Formula & Symmetry & Functional & Calculated E$_g$ (G0W0) [eV] & lab value \\
\hline
Ba$_2$BrO$_4$P & Pbcm & G0W0@r2SCAN & 7.12 & - \\
BiMgO$_6$Sb & P4$_2$nm & G0W0@r2SCAN & 2.17 & - \\
beta-hafnium nitride bromide & R$\bar{3}$m & G0W0@r2SCAN & 3.15 & - \\
As$_2$GeK$_2$ & Ibam & G0W0@r2SCAN & 1.91 & - \\
kyanite (Al$_2$O$_5$Si) & - & G0W0@r2SCAN & 9.40 & band gap 9.4 eV (kyanite, 300 K, normal-incidence specular reflectance) \\
BiGaO$_3$ & R$\bar{3}$ & G0W0@r2SCAN & 4.45 & - \\
Mg$_2$N$_2$Sr & P$\bar{3}$m1 & G0W0@r2SCAN & 3.41 & - \\
O$_8$SnTi$_3$ & P2 & G0W0@r2SCAN & 4.19 & - \\
Cl$_4$HgLi$_2$ & Fd$\bar{3}$m & G0W0@r2SCAN & 5.03 & - \\
Cl$_2$La$_2$O$_7$Ta$_2$ & C2/m & G0W0@r2SCAN & 4.96 & - \\
GaIO$_6$Zn & P4$_2$nm & G0W0@r2SCAN & 2.89 & - \\
Cs2LuMg2ScSe6 & P21/c & G0W0@r2SCAN & 3.89 & - \\
F$_2$MoO$_4$Sn & P$\bar{1}$ & G0W0@r2SCAN & 3.71 & - \\
O$_9$Pb$_3$TiZr$_2$ & P3m1 & G0W0@r2SCAN & 4.55 & - \\
La4O4NF & P2/m & G0W0@r2SCAN & 3.43 & - \\
AlCa$_2$O$_5$Sc & Pnma & G0W0@r2SCAN & 5.94 & - \\